DFT results

ordered Zr0.5Ti0.5PtSi (R3m, No. 160)
functional: HSE12s
calculated lowest direct band-gap energy E_dir: 1.988 eV

AlAuTi (F-43m, No. 216)
functional: EV93
directionally averaged hole effective mass (harmonic mean): 1.660 m₀

SnV2 (I4/mmm, No. 139), (110) facet, 4.6 Å film
functional: DFT (LDA)
calculated band gap: 0.00 eV

KP (P212121, No. 19), (100) facet, 15.0 Å film
functional: DFT-r2SCAN
γ_surf: 0.45 J/m^2

CoRhSrO6 (P312, No. 149), neutral cobalt self-interstitial, 27-atom cell
functional: DFT-r2SCAN
maximum atomic displacement in the host lattice: 0.270 Å

ordered W0.5Mo0.5S1.5Se0.5, indium atom occupying a tungsten lattice site in a sheet, 1 in 6
functional: DFT-HSE06
remark: doubtful
E_vac − E_CBM: 5.29 eV

Y2Ir4RhB4 (Fmmm), C substituting for B, 25% C
functional: DFT-r2SCAN
unit-cell parameter a: 5.454 Å
lattice constant b: 9.782 Å
length of lattice vector c: 11.21 Å
mean dopant-site bond length (CN = 5): 2.135 Å
relative variation of the volume per atom: -0.822 %

RuPtP (F-43m), (110) surface, 11.8 Å film
functional: DFT-r2SCAN
average nearest-neighbor distance ⟨d_NN⟩: 2.356 Å
separation of the film's two opposite outermost atomic planes: 9.819 Å
min. internuclear distance: 2.280 Å

Ba6Zn2HgIn3 (Immm)
functional: optB88-vdW
remark: doubtful: it includes the strain energy of another functional's geometry
ΔE_f: -0.42 eV/atom

ordered W0.5Mo0.5O3 (Pm, No. 6), ultrathin sheet, 1 layer
functional: r2SCAN+rVV10
remark: doubtful
VBM depth below vacuum: 9.16 eV

Pt5Pd4 (I4/mmm, No. 139)
functional: PET-OMat-S (machine-learned potential)
c44: 64.86 GPa
ω_max(Γ) of the simulation cell: 188.2 1/cm
Hill-averaged Poisson ratio: 0.404
speed of sound (longitudinal, polycrystalline): 3.973 km s⁻¹
polycrystalline shear wave velocity: 1.595 km s⁻¹
Debye temperature derived from elastic moduli: 216.2 K

La5Si2Te (Fmmm, No. 69), neutral silicon-on-tellurium antisite, 32-atom cell
functional: DFT-PBEsol
mean radial displacement of the defect's first coordination shell (positive outward): -0.128 Å
maximum atomic displacement in the host lattice: 0.405 Å

ordered CdSn0.5Si0.5P2 (I-4, No. 82), (100) facet, 11.5 Å film
functional: HISS
remark: doubtful: it includes the strain energy of another functional's geometry
γ_surf: 0.98 J/m^2

Zn2AuNi3 (P4/mmm, No. 123), (101) facet, 8.0 Å film
functional: DFT-PBEsol
density of states within about 0.2 eV of the Fermi energy: 0.683 states/eV per atom

InSc2N (P63/mmc, No. 194), (10-10) facet, 8.4 Å film
functional: DFT (LDA)
calculated band gap: 0.00 eV

ordered AgTe0.5S0.5 (Cmc21, No. 36), (110) facet, 12.2 Å film
functional: DFT-PBEsol
density of states within about 0.2 eV of the Fermi energy: 0.156 states/eV per atom